DFT results

bixbyite In2O3 exposing an adsorbate-free (111) plane, F atom (bonded to Mo, and to In of the surface; one of 2 alike) of intact adsorbed MoF6, adsorption density 0.56 nm⁻² by r²SCAN on r²SCAN+rVV10 geometries (remark: partly dissociated, with a bond stretched by over 18%; at best metastable, as a reacted form is lower; a bond of the surface opens) → F Bader charge (ground state) -0.73 e, Bader atomic charge q(F) in the core-hole final state, hole charge counted -0.03 e, change in adsorbate Bader electron population from the ground state to the core-hole state (overestimates electron transfer) 0.21, full span of initial-state F 1s XPS shifts within the set of like atoms (highest − lowest) 0.29 eV
hydroxylated wurtzite ZnO(0001) (5.6 bridging OH/nm²), F atom (bonded to B) of intact adsorbed BF3, adsorption density 0.92 nm⁻² by r²SCAN on r²SCAN+rVV10 geometries (remark: the slab has an unscreened polarization field; a bond of the surface opens) → F Bader charge (ground state) -0.84 e, Bader atomic charge q(F) in the core-hole final state, hole charge counted 0.01 e, change in adsorbate Bader electron population from the ground state to the core-hole state (overestimates electron transfer) 0.14
H–Si(100)(2×1) with one Si–H bond per dimer atom, F atom (in C5HCuF6O2; bonded to C; one of 6 alike) of the adsorbed product of the step Si-H* + Cu(hfac)2 → Si-Cu(hfac)* + Hhfac, adsorption density 0.85 nm⁻² by r²SCAN on r²SCAN+rVV10 geometries (remark: the product may have lower forms) → F Bader charge (ground state) -0.67 e, Bader atomic charge q(F) in the core-hole final state, hole charge counted 0.07 e, change in adsorbate Bader electron population from the ground state to the core-hole state (overestimates electron transfer) 0.17, full span of initial-state F 1s XPS shifts within the set of like atoms (highest − lowest) 0.17 eV
clean β-Si3N4(0001) slab, F atom (in F2S; bonded to S; F-S 1.54 Å) of reacted SF6 (split into F2S (on N) and 4 × F (on Si)), adsorption density 0.67 nm⁻² by r²SCAN on r²SCAN+rVV10 geometries (remark: the surface is metastable, as it has a lower form; other products may be lower) → F Bader charge (ground state) -0.70 e, Bader atomic charge q(F) in the core-hole final state, hole charge counted 0.02 e, change in adsorbate Bader electron population from the ground state to the core-hole state (overestimates electron transfer) 0.50
bare Ge(100) p(2×2) surface with tilted dimers, F atom (in F4W; bonded to W; F-W 1.84 Å; one of 2 alike) of the adsorbed product of the step WF5* → WF4* + F* (earlier: WF6 dissociates at its bond to F), adsorption density 0.78 nm⁻² by r²SCAN on r²SCAN+rVV10 geometries (remark: the product may have lower forms) → F Bader charge (ground state) -0.57 e, full span of initial-state F 1s XPS shifts within the set of like atoms (highest − lowest) 0.19 eV
bare NiSi(010), in the setting Pnma, whose b is the shortest axis, F atom (in F2S; bonded to S; F-S 1.63 Å) of reacted SF4 (split into F2S (on Ni) and 2 × F (on Si)), coverage 0.89 per nm² by r²SCAN on r²SCAN+rVV10 geometries (remark: the thin slab distorts; the surface is metastable, as it has a lower form; other products may be lower) → F Bader charge (ground state) -0.64 e, Bader atomic charge q(F) in the core-hole final state, hole charge counted 0.01 e, change in adsorbate Bader electron population from the ground state to the core-hole state (overestimates electron transfer) 0.80
hexagonal titanium diboride [P6/mmm, No. 191], F(i), energetically preferred site, F with 1 B and 3 Ti neighbors by r²SCAN → F Bader charge -0.91 e, fluorine atomic volume V from Bader partitioning 6.9 Å^3
clean β-Ga2O3(010) slab, F atom (bonded to C; F-C 1.33 Å; one of 3 alike) of intact adsorbed hexafluoroacetylacetone (enol), adsorption density 0.73 nm⁻² by r²SCAN on r²SCAN+rVV10 geometries (remark: the surface is metastable, as it has a lower form; at best metastable, as a reacted form is lower; a bond of the surface opens) → F Bader charge (ground state) -0.67 e, Bader atomic charge q(F) in the core-hole final state, hole charge counted 0.07 e, change in adsorbate Bader electron population from the ground state to the core-hole state (overestimates electron transfer) 0.18, full span of initial-state F 1s XPS shifts within the set of like atoms (highest − lowest) 0.06 eV
CaF2 [Fm-3m], La on Ca's site next to Na on Ca's site, charge 0, atom: F with 3 Ca at 2.40 Å and 1 La at 2.41 Å, 2.4 Å from the defect by r²SCAN → net Bader charge on F in the ground state -0.84 e, defect-induced change in the Bader charge on fluorine 0.01 e
hydroxylated (-111) surface of monoclinic HfO2 with 2.3 terminal and 2.3 bridging OH groups per nm², F atom (bonded to S; 2.4 Å above the adsorbate-free surface's top heavy atom; one of 2 alike) of intact adsorbed SF4, adsorption density 0.76 nm⁻² by r²SCAN on r²SCAN+rVV10 geometries (remark: partly dissociated, with a bond stretched by over 18%; at best metastable, as a reacted form is lower) → F Bader charge (ground state) -0.67 e, Bader atomic charge q(F) in the core-hole final state, hole charge counted 0.04 e, change in adsorbate Bader electron population from the ground state to the core-hole state (overestimates electron transfer) 0.22, full span of initial-state F 1s XPS shifts within the set of like atoms (highest − lowest) 0.45 eV
pristine (110) facet of rutile-type TiO2, F atom (in C5HF6O2; bonded to C; one of 6 alike) of reacted hexafluoroacetylacetone (enol) (split into C5HF6O2 (on Ti) and H (on O)), adsorption density 0.87 nm⁻² by r²SCAN on r²SCAN+rVV10 geometries (remark: other products may be lower) → F Bader charge (ground state) -0.65 e, Bader atomic charge q(F) in the core-hole final state, hole charge counted 0.08 e, change in adsorbate Bader electron population from the ground state to the core-hole state (overestimates electron transfer) 0.13, full span of initial-state F 1s XPS shifts within the set of like atoms (highest − lowest) 0.09 eV
additional F atom in a-Ti47N33O20, in one cell, at the highest saddle of the easiest endless path, with nearby atoms Ti 2.01, Ti 2.16, O 2.28, Ti 2.42, Ti 2.47 Å away by r²SCAN (remark: a learned potential made the glass) → q_Bader(F) -0.82 e, approximate partial atomic volume of fluorine 18.4 Å^3, cell magnetic moment with F minus without F 0.18 μ_B, displacement of the most displaced host atom (N) 1.40 Å
additional F atom in a-TaC, in one cell, at the highest saddle of the easiest endless path, with nearby atoms Ta 2.13, Ta 2.16, C 2.27, Ta 2.27, C 2.32, Ta 2.34, Ta 2.67 Å away by r²SCAN (remark: a learned potential made the glass) → q_Bader(F) -0.84 e, approximate partial atomic volume of fluorine 7.1 Å^3, displacement of the most displaced host atom (C) 0.32 Å
magnesium oxide, B(Mg)–F(O) complex, charge +2, atom: F with 5 Mg at 2.08 to 2.20 Å, part of the defect by r²SCAN → net Bader charge on F in the ground state -0.92 e
bare GaN(10-10), F atom (in F3S; bonded to S; F-S 1.67 Å) of reacted SF6 (split into F3S (on N), F (on N) and 2 × F (on Ga)), coverage 1.01 per nm² by r²SCAN on r²SCAN+rVV10 geometries (remark: other products may be lower) → F Bader charge (ground state) -0.63 e, Bader atomic charge q(F) in the core-hole final state, hole charge counted 0.06 e, change in adsorbate Bader electron population from the ground state to the core-hole state (overestimates electron transfer) 0.37
pristine (0001) facet of hexagonal-phase La2O3, F atom (in F4S; bonded to S; F-S 1.58 Å) of reacted SF6 (split into F4S (on La) and 2 × F (on La)), adsorption density 0.83 nm⁻² by r²SCAN on r²SCAN+rVV10 geometries (remark: other products may be lower; a little less sure, as it converged slowly) → Bader atomic charge q(F) in the core-hole final state, hole charge counted 0.04 e, change in adsorbate Bader electron population from the ground state to the core-hole state (overestimates electron transfer) 0.15